First-principles data

We ran RPBE on IrAl (CsCl prototype), Σ3 (111)[1-10] symmetric tilt grain boundary, Ag on Al site (A = 0.62 nm² per solute) (remark: not checked against measurements) and found that its energy change on moving the solute from a substitutional site in bulk IrAl to the most stable segregation site is -0.51 eV. We ran r²SCAN on S-for-Al substitution at the CSL interface of IrAl(110) and WC-type TaN(0001) (Ta-terminated) (solute occupying the most open Al site, one per 1.14 nm², surface cells matched 9:16, rotated by 5.9°, TaN strained -0.4% and -4.2%) (remark: not checked against measurements; an idealized interface, with no sites tried inside the TaN) and found that its solute binding energy relative to a substitutional site in bulk IrAl, negative if bound is -2.17 eV.